isolated neutral Sc–Tc atom pair, pair energy minus the sum of the isolated-atom energies, lowest state found by scalar-relativistic CCSD(T) (remark: not checked against measurements; less sure, as one determinant describes the pair poorly) => potential energy of interaction with the atoms 1.8 Å apart -1.137 eV
amorphous SiOₓ with x = 1.75 (modelled as Si40O70), reaction Si-O + HF → Si-F + H-O of one molecule with one Si-O bond, at one 1.65 Å bond picked for a low transition state, with the attacked Si bonded to 3 O and 1 Si, and the leaving O to 2 Si at an angle of 135° to the bond by rev-vdW-DF2 on r²SCAN+rVV10 geometries (remark: barely checked against measurements; the glass is a bond-switching model; probably about 0.2 eV too low, to judge by coupled cluster on molecules) => barrier height ΔE‡ relative to the infinitely separated molecule and glass 0.21 eV, activation energy relative to the molecule's lowest-energy state next to the bond 0.60 eV
clean (110) facet of W, reaction Hf(OtBu)4 → Hf(OtBu)3* + OtBu* (Hf(OtBu)4 = tetrakis(tert-butoxo)hafnium) at a full inhibitor layer of ethanol (bound by EtOH → C2H5O* + ½ H2; 6.7 per nm²), 10 Pa gas pressure, 1.48 nm² cell by transition-state theory on optB88-vdW//r²SCAN+rVV10 (remark: not checked against measurements; from a constrained structure, not a true saddle; with estimated vibrations) => log10 of the first-order rate constant for reaction of the adsorbed species, in s⁻¹, at 250 °C -58.7
Au (Fm-3m, cubic), Se on Au's site at the top of the slip by 1/6[11-2] on (111) by PBEsol on r²SCAN geometries (remark: not checked against measurements) => E$_{seg}$ at the site nearest the fault plane, negative for binding -0.056 eV
metal-ferroelectric-metal stack of (001)-oriented P4mm PbTiO$_{3}$ and V(001) electrodes at zero bias, 16 cation planes thick, ending in TiO2 below and PbO above, bcc V strained to fit the film, abrupt single-domain model, polarized toward the top interface, planes counted from the interface that the polarization points away from by r²SCAN+rVV10 (remark: not checked against measurements; the electrode is strained by up to 7.9%) => out-of-plane polar offset Δz(cation–anion) at cation plane 7 0.36 Å, out-of-plane polar offset Δz(cation–anion) at cation plane 8 0.51 Å, out-of-plane polar offset Δz(cation–anion) at cation plane 9 0.36 Å, out-of-plane polar offset Δz(cation–anion) at cation plane 10 0.51 Å, out-of-plane polar offset Δz(cation–anion) at cation plane 11 0.36 Å, out-of-plane polar offset Δz(cation–anion) at cation plane 12 0.50 Å
amorphous In-Ga-Zn oxide (In:Ga:Zn = 10:1:1), O atom (bonded to 3 In; 3.34 Å from the defect) at interstitial H (charge -1; as a hydroxyl; nearest metals In at 2.6 Å, Zn at 2.6 Å, In at 2.7 Å, In at 2.8 Å and Zn at 2.9 Å) by DFT-r2SCAN (remark: not checked against measurements; a learned potential made the glass; it may ionize in a larger cell; metals trap two of the electrons, and in HSE06 such forms are almost never as stable as charge +1; without the cell's charged background, about 0.2 eV higher per unit of positive charge; with the core hole its sign may differ) => O 1s binding energy shift without final-state effects, relative to the O average in the defect-free film 0.16 eV, initial-state O 1s core-level binding energy shift relative to the same atom in the defect-free structure 0.13 eV
Ni$_{3}$Si (Pm-3m, cubic), F$_{i}$ defect, most favorable position, F surrounded by 1 Si and 3 Ni atoms by DFT-r2SCAN => net Bader charge of fluorine -0.88 e, fluorine atomic volume V from Bader partitioning 7.5 Å³
4H-SiC, W$_{i}$ defect, total magnetic moment 1 μB for q = +3 and 0 μB for q = +2 by HSE06 + one-dimensional multiphonon theory (remark: the repulsion is overstated; depends on where the coupling is taken; such values missed their lab check badly, and real capture can be far faster) => direct multiphonon-emission cross section for valence-band hole capture at 300 K, q = +2 1.7e-20 cm², direct multiphonon-emission cross section for valence-band hole capture at 150 K, q = +2 5.5e-22 cm², direct multiphonon-emission cross section for valence-band hole capture at 450 K, q = +2 9e-20 cm², hole trapping coefficient at 300 K via direct multiphonon emission, trap charge state +2 prior to capture 1.6e-13 cm³/s, activation energy of the hole capture cross section near 300 K for charge state +2 0.11 eV